Relaxed structures from a DFT study of the reaction Cl* + H* → HCl(g) (recombinative desorption) at neighbouring atoms of two dimers in one row (Si-Cl and Si-H) on otherwise H-covered Si0.25Ge0.75(001)-2×1, strained to the lattice of Si (−3.0%)

They can include metastable forms and reference structures, such as a clean host or a free molecule. Learned potentials proposed many of the starting structures, and made any amorphous part.

A slab (ClGe84H47Si28), relaxed in r2SCAN+rVV10 with the first 64 atoms held:
160
Lattice="15.3748 0 0 0 15.3748 0 0 0 25" pbc="T T F"
H 1.922 0.773 6
H 5.766 0.773 6
H 9.609 0.773 6
H 13.453 0.773 6
H 1.922 3.07 6
H 5.766 3.07 6
H 9.609 3.07 6
H 13.453 3.07 6
H 1.922 4.617 6
H 9.609 4.617 6
H 13.453 4.617 6
H 5.766 4.654 6.033
H 1.922 6.914 6
H 5.766 6.877 6.033
H 9.609 6.914 6
H 13.453 6.914 6
H 1.922 8.461 6
H 5.766 8.461 6
H 9.609 8.461 6
H 13.453 8.498 6.033
H 13.453 10.72 6.033
H 1.922 10.758 6
H 5.766 10.758 6
H 9.609 10.758 6
H 1.922 12.342 6.033
H 5.766 12.342 6.033
H 9.609 12.305 6
H 13.453 12.305 6
H 1.922 14.564 6.033
H 5.766 14.564 6.033
H 9.609 14.601 6
H 13.453 14.601 6
Ge 1.922 1.922 7.026
Ge 5.766 1.922 7.026
Ge 9.609 1.922 7.026
Ge 13.453 1.922 7.026
Ge 1.922 5.766 7.026
Si 5.766 5.766 7.026
Ge 9.609 5.766 7.026
Ge 13.453 5.766 7.026
Ge 1.922 9.609 7.026
Ge 5.766 9.609 7.026
Ge 9.609 9.609 7.026
Si 13.453 9.609 7.026
Si 1.922 13.453 7.026
Si 5.766 13.453 7.026
Ge 9.609 13.453 7.026
Ge 13.453 13.453 7.026
Ge 0 1.922 8.456
Ge 3.844 1.922 8.456
Si 7.687 1.922 8.456
Ge 11.531 1.922 8.456
Ge 0 5.766 8.456
Si 3.844 5.766 8.456
Ge 7.687 5.766 8.456
Ge 11.531 5.766 8.456
Ge 0 9.609 8.456
Ge 3.844 9.609 8.456
Ge 7.687 9.609 8.456
Si 11.531 9.609 8.456
Ge 0 13.453 8.456
Ge 3.844 13.453 8.456
Si 7.687 13.453 8.456
Ge 11.531 13.453 8.456
Si 7.655 0 9.804
Si 11.56 11.506 9.826
Ge 3.84 0.001 9.902
Ge 11.584 0 9.911
Si 15.345 0.003 9.873
Ge 7.653 3.818 9.873
Ge 11.562 3.846 9.904
Ge 15.337 3.843 9.897
Ge 3.875 3.874 9.866
Ge 0.008 7.687 9.907
Ge 3.848 7.659 9.877
Ge 7.667 7.686 9.898
Ge 11.568 7.713 9.872
Ge 3.832 11.528 9.903
Si 15.372 11.528 9.856
Ge 7.666 11.558 9.873
Ge 1.926 3.858 11.248
Si 1.878 11.507 11.219
Ge 9.652 11.53 11.227
Ge 9.559 15.346 11.207
Si 1.876 15.361 11.201
Ge 9.596 3.847 11.261
Si 1.937 7.713 11.252
Ge 9.624 7.718 11.271
Ge 13.458 11.535 11.291
Ge 5.801 15.371 11.346
Si 13.496 0.027 11.351
Ge 5.762 3.842 11.398
Ge 13.453 3.814 11.43
Ge 5.758 7.677 11.385
Ge 13.463 7.681 11.391
Ge 5.76 11.543 11.383
Ge 1.918 1.881 12.598
Ge 9.581 1.897 12.633
Ge 1.923 5.81 12.637
Si 1.927 9.618 12.566
Si 9.622 9.631 12.621
Ge 1.923 13.442 12.57
Si 9.583 13.446 12.593
Ge 9.633 5.779 12.671
Si 13.453 1.87 12.819
Ge 5.773 9.608 12.846
Ge 13.461 9.638 12.829
Ge 13.454 13.477 12.775
Ge 5.737 1.906 12.867
Ge 5.781 5.766 12.884
Ge 13.497 5.764 12.897
Ge 5.78 13.465 12.873
Ge 0.055 1.917 14.148
Si 3.715 1.893 14.141
Ge 11.465 1.89 14.147
Ge 0.133 9.583 14.127
Ge 3.72 9.618 14.13
Si 7.822 13.441 14.127
Si 3.733 13.468 14.113
Ge 11.414 13.464 14.097
Ge 7.76 1.887 14.228
Si 0.128 5.797 14.184
Ge 3.756 5.766 14.218
Ge 7.793 5.778 14.246
Ge 11.476 5.767 14.239
Ge 7.812 9.638 14.162
Ge 11.429 9.625 14.156
Ge 0.083 13.443 14.152
Ge 0.667 3.864 15.442
Si 0.677 7.679 15.429
Si 8.404 7.728 15.445
Ge 3.179 11.578 15.425
Si 8.378 11.575 15.414
Ge 10.808 11.561 15.447
Si 8.377 15.307 15.423
Ge 3.167 15.36 15.423
Ge 3.146 3.784 15.451
Ge 8.404 3.82 15.538
Ge 10.886 3.804 15.5
Ge 3.108 7.712 15.492
Ge 10.836 7.715 15.507
Ge 0.706 11.517 15.456
Ge 0.687 15.372 15.467
Ge 10.81 15.353 15.459
H 0.077 7.726 16.793
H 3.794 11.568 16.831
H 7.788 11.587 16.783
H 7.811 15.246 16.802
H 3.77 15.341 16.834
H 3.716 3.746 16.876
H 0.083 3.843 16.862
H 11.481 3.752 16.915
H 3.687 7.783 16.911
H 11.388 7.775 16.937
H 0.118 11.495 16.874
H 11.408 11.597 16.859
H 11.405 15.314 16.874
H 0.121 15.361 16.895
H 7.845 3.821 16.968
Cl 7.591 7.794 17.359

A slab (Ge84H46Si28), relaxed in r2SCAN+rVV10 with the first 64 atoms held:
158
Lattice="15.3748 0 0 0 15.3748 0 0 0 25" pbc="T T F"
H 1.922 0.773 6
H 5.766 0.773 6
H 9.609 0.773 6
H 13.453 0.773 6
H 1.922 3.07 6
H 5.766 3.07 6
H 9.609 3.07 6
H 13.453 3.07 6
H 1.922 4.617 6
H 9.609 4.617 6
H 13.453 4.617 6
H 5.766 4.654 6.033
H 1.922 6.914 6
H 5.766 6.877 6.033
H 9.609 6.914 6
H 13.453 6.914 6
H 1.922 8.461 6
H 5.766 8.461 6
H 9.609 8.461 6
H 13.453 8.498 6.033
H 13.453 10.72 6.033
H 1.922 10.758 6
H 5.766 10.758 6
H 9.609 10.758 6
H 1.922 12.342 6.033
H 5.766 12.342 6.033
H 9.609 12.305 6
H 13.453 12.305 6
H 1.922 14.564 6.033
H 5.766 14.564 6.033
H 9.609 14.601 6
H 13.453 14.601 6
Ge 1.922 1.922 7.026
Ge 5.766 1.922 7.026
Ge 9.609 1.922 7.026
Ge 13.453 1.922 7.026
Ge 1.922 5.766 7.026
Si 5.766 5.766 7.026
Ge 9.609 5.766 7.026
Ge 13.453 5.766 7.026
Ge 1.922 9.609 7.026
Ge 5.766 9.609 7.026
Ge 9.609 9.609 7.026
Si 13.453 9.609 7.026
Si 1.922 13.453 7.026
Si 5.766 13.453 7.026
Ge 9.609 13.453 7.026
Ge 13.453 13.453 7.026
Ge 0 1.922 8.456
Ge 3.844 1.922 8.456
Si 7.687 1.922 8.456
Ge 11.531 1.922 8.456
Ge 0 5.766 8.456
Si 3.844 5.766 8.456
Ge 7.687 5.766 8.456
Ge 11.531 5.766 8.456
Ge 0 9.609 8.456
Ge 3.844 9.609 8.456
Ge 7.687 9.609 8.456
Si 11.531 9.609 8.456
Ge 0 13.453 8.456
Ge 3.844 13.453 8.456
Si 7.687 13.453 8.456
Ge 11.531 13.453 8.456
Si 7.656 0 9.802
Si 11.556 11.505 9.83
Ge 3.84 0.001 9.9
Ge 11.588 0 9.907
Si 15.347 0.004 9.872
Ge 7.653 3.817 9.872
Ge 11.566 3.846 9.903
Ge 15.338 3.843 9.896
Ge 3.876 3.874 9.866
Ge 0.007 7.687 9.906
Ge 3.848 7.659 9.877
Ge 7.668 7.687 9.9
Ge 11.564 7.714 9.875
Ge 3.833 11.527 9.904
Si 15.371 11.528 9.856
Ge 7.668 11.557 9.874
Ge 1.927 3.858 11.247
Si 1.936 7.712 11.25
Si 1.877 11.507 11.218
Ge 9.647 11.526 11.239
Ge 9.563 15.345 11.199
Si 1.878 15.361 11.201
Si 13.5 0.029 11.347
Ge 9.598 3.843 11.256
Ge 9.62 7.722 11.283
Ge 13.457 11.535 11.292
Ge 5.801 15.372 11.343
Ge 5.764 3.842 11.398
Ge 13.456 3.813 11.429
Ge 5.758 7.675 11.385
Ge 13.463 7.681 11.39
Ge 5.762 11.542 11.384
Ge 1.919 1.881 12.598
Ge 9.583 1.893 12.626
Ge 1.923 5.81 12.635
Si 1.924 9.618 12.564
Si 9.623 9.632 12.647
Ge 1.923 13.442 12.569
Si 9.584 13.449 12.591
Ge 9.638 5.774 12.668
Si 13.455 1.869 12.818
Ge 5.773 9.606 12.849
Ge 13.46 9.637 12.829
Ge 13.456 13.481 12.771
Ge 5.738 1.905 12.865
Ge 5.785 5.766 12.886
Ge 13.497 5.763 12.896
Ge 5.779 13.466 12.869
Ge 0.056 1.917 14.148
Si 3.716 1.893 14.14
Ge 11.466 1.888 14.142
Ge 0.132 9.583 14.126
Ge 3.717 9.619 14.126
Si 7.817 13.449 14.12
Si 3.733 13.468 14.112
Ge 11.418 13.471 14.093
Ge 7.763 1.884 14.22
Si 0.128 5.796 14.182
Ge 3.757 5.765 14.216
Ge 7.796 5.786 14.249
Ge 11.477 5.764 14.238
Ge 7.792 9.624 14.194
Ge 11.438 9.622 14.169
Ge 0.083 13.444 14.15
Ge 0.667 3.864 15.442
Si 0.675 7.678 15.427
Ge 3.178 11.578 15.423
Si 8.386 11.585 15.385
Ge 10.816 11.568 15.443
Si 8.377 15.309 15.421
Ge 3.168 15.36 15.422
Ge 3.146 3.784 15.45
Ge 8.404 3.817 15.526
Ge 10.885 3.801 15.495
Ge 3.106 7.711 15.487
Si 8.399 7.719 15.471
Ge 10.833 7.709 15.512
Ge 0.705 11.517 15.454
Ge 0.687 15.372 15.466
Ge 10.809 15.355 15.459
H 0.078 7.726 16.793
H 3.79 11.566 16.83
H 3.77 15.34 16.833
H 7.808 15.253 16.799
H 3.716 3.747 16.875
H 11.48 3.744 16.91
H 0.084 3.843 16.862
H 3.684 7.784 16.906
H 11.426 7.757 16.926
H 0.118 11.495 16.873
H 11.409 11.617 16.857
H 11.406 15.318 16.872
H 0.122 15.361 16.894
H 7.847 3.811 16.958

A slab (Ge84H46Si28), relaxed in r2SCAN+rVV10 with the first 64 atoms held:
158
Lattice="15.3748 0 0 0 15.3748 0 0 0 25" pbc="T T F"
H 1.922 0.773 6
H 5.766 0.773 6
H 9.609 0.773 6
H 13.453 0.773 6
H 1.922 3.07 6
H 5.766 3.07 6
H 9.609 3.07 6
H 13.453 3.07 6
H 1.922 4.617 6
H 9.609 4.617 6
H 13.453 4.617 6
H 5.766 4.654 6.033
H 1.922 6.914 6
H 5.766 6.877 6.033
H 9.609 6.914 6
H 13.453 6.914 6
H 1.922 8.461 6
H 5.766 8.461 6
H 9.609 8.461 6
H 13.453 8.498 6.033
H 13.453 10.72 6.033
H 1.922 10.758 6
H 5.766 10.758 6
H 9.609 10.758 6
H 1.922 12.342 6.033
H 5.766 12.342 6.033
H 9.609 12.305 6
H 13.453 12.305 6
H 1.922 14.564 6.033
H 5.766 14.564 6.033
H 9.609 14.601 6
H 13.453 14.601 6
Ge 1.922 1.922 7.026
Ge 5.766 1.922 7.026
Ge 9.609 1.922 7.026
Ge 13.453 1.922 7.026
Ge 1.922 5.766 7.026
Si 5.766 5.766 7.026
Ge 9.609 5.766 7.026
Ge 13.453 5.766 7.026
Ge 1.922 9.609 7.026
Ge 5.766 9.609 7.026
Ge 9.609 9.609 7.026
Si 13.453 9.609 7.026
Si 1.922 13.453 7.026
Si 5.766 13.453 7.026
Ge 9.609 13.453 7.026
Ge 13.453 13.453 7.026
Ge 0 1.922 8.456
Ge 3.844 1.922 8.456
Si 7.687 1.922 8.456
Ge 11.531 1.922 8.456
Ge 0 5.766 8.456
Si 3.844 5.766 8.456
Ge 7.687 5.766 8.456
Ge 11.531 5.766 8.456
Ge 0 9.609 8.456
Ge 3.844 9.609 8.456
Ge 7.687 9.609 8.456
Si 11.531 9.609 8.456
Ge 0 13.453 8.456
Ge 3.844 13.453 8.456
Si 7.687 13.453 8.456
Ge 11.531 13.453 8.456
Si 7.656 0.001 9.805
Si 11.548 11.499 9.839
Ge 3.847 0 9.905
Ge 11.587 0.001 9.91
Si 15.346 0.003 9.874
Ge 7.649 3.817 9.868
Ge 11.57 3.847 9.901
Ge 15.34 3.842 9.893
Ge 3.869 3.872 9.86
Ge 0.009 7.689 9.906
Ge 3.85 7.661 9.877
Ge 7.673 7.688 9.899
Ge 11.575 7.715 9.873
Ge 3.829 11.53 9.901
Si 15.369 11.53 9.855
Ge 7.662 11.556 9.877
Ge 9.595 3.821 11.248
Ge 1.927 3.855 11.248
Si 1.874 11.511 11.216
Ge 9.562 15.33 11.202
Si 1.88 15.359 11.199
Si 1.939 7.715 11.25
Ge 9.629 7.733 11.278
Ge 9.633 11.522 11.255
Ge 13.457 11.544 11.29
Si 13.499 0.022 11.35
Ge 5.755 3.827 11.385
Ge 13.461 3.807 11.425
Ge 5.766 7.69 11.383
Ge 13.467 7.692 11.395
Ge 5.752 11.562 11.384
Ge 5.809 15.358 11.356
Ge 1.921 1.878 12.597
Ge 9.585 1.882 12.63
Ge 1.928 5.81 12.632
Ge 9.669 5.772 12.641
Si 1.925 9.622 12.562
Ge 1.927 13.442 12.572
Si 9.568 13.445 12.606
Si 9.626 9.613 12.683
Si 13.459 1.866 12.816
Ge 5.76 5.761 12.849
Ge 5.777 9.624 12.844
Ge 13.465 9.653 12.832
Ge 13.443 13.478 12.784
Ge 5.74 1.902 12.866
Ge 13.519 5.761 12.881
Ge 5.817 13.464 12.903
Ge 0.059 1.914 14.148
Si 3.718 1.889 14.139
Ge 11.472 1.873 14.141
Ge 0.137 9.59 14.127
Ge 3.72 9.63 14.12
Ge 0.082 13.443 14.148
Ge 11.401 13.44 14.103
Si 3.745 13.468 14.108
Ge 7.764 1.878 14.224
Ge 7.77 5.743 14.202
Si 0.138 5.796 14.183
Ge 3.758 5.764 14.216
Ge 11.506 5.751 14.222
Ge 11.455 9.708 14.193
Ge 7.754 9.846 14.245
Si 7.853 13.368 14.174
Si 8.521 7.789 15.031
Ge 3.15 3.781 15.448
Ge 0.671 3.862 15.44
Si 0.684 7.682 15.422
Ge 3.183 11.584 15.426
Si 8.37 15.289 15.412
Ge 3.171 15.355 15.421
Ge 8.437 3.815 15.524
Ge 10.914 3.797 15.489
Ge 3.116 7.719 15.478
Ge 10.9 7.729 15.455
Ge 0.71 11.522 15.458
Ge 10.695 11.595 15.501
Ge 10.803 15.342 15.455
Ge 0.691 15.368 15.466
Si 8.225 11.651 15.768
H 0.092 7.725 16.791
H 3.8 11.564 16.83
H 11.457 11.63 16.839
H 3.773 15.342 16.832
H 7.818 15.264 16.799
H 3.721 3.75 16.873
H 0.089 3.846 16.861
H 11.494 3.76 16.911
H 7.856 3.871 16.945
H 11.256 7.736 16.946
H 3.694 7.785 16.898
H 0.118 11.495 16.874
H 11.407 15.322 16.867
H 0.124 15.363 16.893

A slab (Ge84H46Si28), relaxed in r2SCAN+rVV10 with the first 64 atoms held:
158
Lattice="15.3748 0 0 0 15.3748 0 0 0 25" pbc="T T F"
H 1.922 0.773 6
H 5.766 0.773 6
H 9.609 0.773 6
H 13.453 0.773 6
H 1.922 3.07 6
H 5.766 3.07 6
H 9.609 3.07 6
H 13.453 3.07 6
H 1.922 4.617 6
H 9.609 4.617 6
H 13.453 4.617 6
H 5.766 4.654 6.033
H 1.922 6.914 6
H 5.766 6.877 6.033
H 9.609 6.914 6
H 13.453 6.914 6
H 1.922 8.461 6
H 5.766 8.461 6
H 9.609 8.461 6
H 13.453 8.498 6.033
H 13.453 10.72 6.033
H 1.922 10.758 6
H 5.766 10.758 6
H 9.609 10.758 6
H 1.922 12.342 6.033
H 5.766 12.342 6.033
H 9.609 12.305 6
H 13.453 12.305 6
H 1.922 14.564 6.033
H 5.766 14.564 6.033
H 9.609 14.601 6
H 13.453 14.601 6
Ge 1.922 1.922 7.026
Ge 5.766 1.922 7.026
Ge 9.609 1.922 7.026
Ge 13.453 1.922 7.026
Ge 1.922 5.766 7.026
Si 5.766 5.766 7.026
Ge 9.609 5.766 7.026
Ge 13.453 5.766 7.026
Ge 1.922 9.609 7.026
Ge 5.766 9.609 7.026
Ge 9.609 9.609 7.026
Si 13.453 9.609 7.026
Si 1.922 13.453 7.026
Si 5.766 13.453 7.026
Ge 9.609 13.453 7.026
Ge 13.453 13.453 7.026
Ge 0 1.922 8.456
Ge 3.844 1.922 8.456
Si 7.687 1.922 8.456
Ge 11.531 1.922 8.456
Ge 0 5.766 8.456
Si 3.844 5.766 8.456
Ge 7.687 5.766 8.456
Ge 11.531 5.766 8.456
Ge 0 9.609 8.456
Ge 3.844 9.609 8.456
Ge 7.687 9.609 8.456
Si 11.531 9.609 8.456
Ge 0 13.453 8.456
Ge 3.844 13.453 8.456
Si 7.687 13.453 8.456
Ge 11.531 13.453 8.456
Si 7.654 0.002 9.797
Si 11.569 11.503 9.824
Ge 3.834 0.002 9.894
Ge 11.598 0.001 9.902
Si 15.351 0.005 9.869
Ge 7.654 3.817 9.874
Ge 11.565 3.845 9.905
Ge 15.336 3.843 9.898
Ge 3.883 3.874 9.871
Ge 3.839 7.656 9.875
Ge 7.658 7.69 9.906
Ge 11.541 7.724 9.894
Ge 15.373 7.685 9.905
Si 0.001 11.526 9.855
Ge 3.837 11.523 9.903
Ge 7.673 11.555 9.873
Ge 9.568 0.004 11.182
Ge 1.929 3.858 11.245
Si 1.928 7.706 11.248
Si 1.881 11.503 11.218
Ge 9.662 11.527 11.227
Si 1.878 15.362 11.201
Ge 5.794 0.007 11.328
Si 13.508 0.033 11.343
Ge 9.598 3.866 11.258
Ge 9.588 7.743 11.322
Ge 13.464 11.524 11.293
Ge 5.771 3.849 11.41
Ge 13.454 3.818 11.433
Ge 5.744 7.649 11.386
Ge 13.456 7.668 11.39
Ge 5.77 11.522 11.383
Si 9.619 13.468 12.547
Ge 1.92 1.882 12.597
Ge 9.584 1.91 12.628
Ge 1.922 5.807 12.638
Si 1.924 9.612 12.561
Ge 1.929 13.44 12.566
Ge 9.614 5.78 12.689
Si 9.62 9.685 12.711
Si 13.456 1.869 12.817
Ge 5.774 9.581 12.846
Ge 13.466 9.619 12.829
Ge 5.757 13.466 12.83
Ge 13.481 13.479 12.755
Ge 5.741 1.899 12.865
Ge 5.82 5.76 12.918
Ge 13.478 5.762 12.911
Si 7.809 13.456 14.042
Ge 0.058 1.917 14.147
Si 3.719 1.894 14.138
Ge 11.468 1.898 14.142
Ge 0.136 9.574 14.127
Ge 3.717 9.603 14.122
Si 3.736 13.467 14.112
Ge 11.445 13.482 14.065
Ge 7.765 1.86 14.224
Si 0.123 5.793 14.182
Ge 3.764 5.762 14.209
Ge 11.467 9.536 14.199
Ge 0.095 13.441 14.15
Ge 7.824 5.845 14.304
Ge 11.454 5.786 14.253
Ge 7.73 9.368 14.287
Si 8.523 11.454 14.928
Ge 3.148 3.786 15.448
Ge 0.668 3.863 15.442
Si 0.678 7.671 15.431
Ge 0.714 11.511 15.45
Ge 10.891 11.545 15.384
Ge 3.189 11.569 15.415
Si 8.404 15.268 15.41
Ge 10.831 15.348 15.448
Ge 3.173 15.36 15.42
Ge 8.386 3.813 15.52
Ge 10.871 3.805 15.495
Ge 3.107 7.7 15.49
Ge 0.692 15.371 15.464
Ge 10.722 7.681 15.568
Si 8.251 7.638 15.868
H 0.077 7.724 16.795
H 3.803 11.562 16.821
H 7.818 15.172 16.778
H 3.776 15.337 16.831
H 3.717 3.744 16.873
H 11.476 3.734 16.906
H 0.085 3.837 16.861
H 11.473 7.741 16.912
H 3.69 7.782 16.907
H 0.132 11.495 16.871
H 11.235 11.66 16.873
H 11.417 15.289 16.865
H 0.127 15.355 16.893
H 7.854 3.772 16.962
